First-principles data

| Formula | Symmetry | Functional | ΔH_f [eV/atom] |
|---|---|---|---|
| monoclinic CuAuF₅ | C2/c | r²SCAN+U+rVV10 | -1.42 |